Simulation summary

We ran HSE06 on CaSmAlGeO6 [Pc] (remark: 4f levels left out) and found that its calculated least direct gap is 6.20 eV.
We ran HSE06 on MgBeF4 (magnesium beryllium fluoride) [I41/a] and found that its calculated least direct gap is 9.98 eV, its density is 3.26 g/cm³ and its energy above competing phases is 108 meV/atom.
We ran HSE06 on KCuSc2S4 (potassium copper scandium sulfide) [Cmcm] and found that its calculated least direct gap is 1.92 eV, its density is 3.28 g/cm³ and its energy above competing phases is 19 meV/atom.
We ran HSE06 on MgAl2Te4 (magnesium aluminum telluride) [Aem2] and found that its calculated least direct gap is 2.41 eV and its calculated band gap with spin-orbit coupling is 2.18 eV.